DFT results

Hf2Au [I4/mmm], +2.4% biaxial strain in the (001) plane, other dimensions held by DFT-PBEsol => N(E) within ~0.2 eV of EF 0.396 states/eV per atom, average vF 4.432 10⁵ m/s, free-carrier plasma energy averaged over all directions 3.491 eV, basal-plane Drude plasma energy ħω_p 3.666 eV, bare c-axis plasma frequency ωp,c 3.112 eV, ρ0λ averaged over transport directions 21.09 10⁻¹⁶ Ω m²
AlB2-type ZrB2 [P6/mmm], +1% biaxial strain in the (10-10) plane by DFT-r2SCAN => N(E) within ~0.2 eV of EF 0.101 states/eV per atom, E_strain 3.779 meV/atom, mean in-plane stress (negative in compression) 5.789 GPa
TiAgCuAl [P4mm] by DFT-PBE => N(E) within ~0.2 eV of EF 0.715 states/eV per atom, average vF 3.731 10⁵ m/s
RhCuAl [F-43m] by WC => N(E) within ~0.2 eV of EF 0.452 states/eV per atom, average vF 5.739 10⁵ m/s
ScAs [Fm-3m], on the lattice of ScS by DFT-PBE => N(E) within ~0.2 eV of EF 0.134 states/eV per atom, Hill shear modulus 71.85 GPa, Young's modulus (Voigt–Reuss–Hill average) 185.9 GPa, elastic stiffness coefficient c11 355.1 GPa, elastic stiffness coefficient c12 48.12 GPa, elastic stiffness coefficient c44 40.84 GPa
Ti2Mo [P-3m1] by DFT-PBE => N(E) within ~0.2 eV of EF 1.325 states/eV per atom, average vF 2.681 10⁵ m/s
ZrTaN2 [P-6m2] by DFT-PBE => N(E) within ~0.2 eV of EF 0.374 states/eV per atom, average vF 4.455 10⁵ m/s
C15 TaV2 [Fd-3m], +1% biaxial strain in the (001) plane by DFT (LDA) => N(E) within ~0.2 eV of EF 1.236 states/eV per atom, E_strain 1.721 meV/atom, mean in-plane stress (negative in compression) 2.164 GPa
TiAgAl2 [P-6m2] by DFT-r2SCAN => N(E) within ~0.2 eV of EF 0.446 states/eV per atom, average vF 3.981 10⁵ m/s, Hill shear modulus 66.76 GPa, Young's modulus (Voigt–Reuss–Hill average) 167.6 GPa, elastic stiffness coefficient c11 190.1 GPa, elastic stiffness coefficient c12 73.41 GPa
TiP2 [P6/mmm] by DFT-PBEsol => N(E) within ~0.2 eV of EF 0.785 states/eV per atom, average vF 5.136 10⁵ m/s
L11 PtAg by DFT-PBEsol => N(E) within ~0.2 eV of EF 0.388 states/eV per atom, average vF 8.504 10⁵ m/s, free-carrier plasma energy averaged over all directions 7.004 eV, basal-plane Drude plasma energy ħω_p 7.656 eV, bare c-axis plasma frequency ωp,c 5.470 eV, ρ0λ averaged over transport directions 8.745 10⁻¹⁶ Ω m²
HfTi2C3 [P-3m1] by DFT-r2SCAN => N(E) within ~0.2 eV of EF 0.129 states/eV per atom, Hill shear modulus 187.8 GPa, Young's modulus (Voigt–Reuss–Hill average) 451.6 GPa, elastic stiffness coefficient c11 502.2 GPa, elastic stiffness coefficient c12 126.3 GPa, elastic stiffness coefficient c13 130.4 GPa